Simulation summary

With the Boltzmann equation for a metal (r²SCAN, scaled by Ziman's formula, with PBEsol's spin-orbit correction), we obtain for tetragonal Sr2Pt3ZnSi4 (space group P-4m2) an electron-phonon resistivity at 77 K in the Ziman approximation of 5.01 micro-ohm cm.
Calculations on WMo (space group Fd-3m) with the Boltzmann equation for a metal (r²SCAN, scaled by Ziman's formula, with PBEsol's spin-orbit correction) yield an electron-phonon resistivity at 77 K in the Ziman approximation of 0.81 micro-ohm cm.
Calculations on monoclinic Sc5GeTe5 (space group C2/m) with the Boltzmann equation for a metal (r²SCAN, scaled by Ziman's formula, with PBEsol's spin-orbit correction) yield an electron-phonon resistivity at 77 K in the Ziman approximation of 5.57 micro-ohm cm.
Calculations on Re2C (space group P63/mmc) with the Boltzmann equation for a metal (r²SCAN, scaled by Ziman's formula, with PBEsol's spin-orbit correction) yield an electron-phonon resistivity at 77 K in the Ziman approximation of 0.69 micro-ohm cm.